When NH3* on Ir(111) with C5H5 preadsorbed at 1.9 nm⁻² (1.61 nm² cell) is calculated with rev-vdW-DF2 (remark: this method missed its lab check on clean surfaces; the layer has a lower arrangement that the search missed; the clean surface's cell may differ in width), the change in adsorbate binding energy from the clean surface (positive = weakened, negative = strengthened) is 0.34 eV.
We ran RPBE//rev-vdW-DF2 on Ru(chd)(CO)3 adsorbed on Ru(10-15) precovered with 11.8 H per nm² (1.69 nm² cell, chd: 1,3-cyclohexadiene) (remark: the same calculation in rev-vdW-DF2 missed its lab check on clean surfaces; an adsorbed state may be short-lived; it may split as it lands; it binds differently on the clean surface) and found that its change in adsorbate binding energy from the clean surface (positive = weakened, negative = strengthened) is 2.56 eV.